Simulation summary

B2 CsH(110) surface, 10.5 Å thick film | HSE06 hybrid DFT | E_vac − E_VBM: 3.45 eV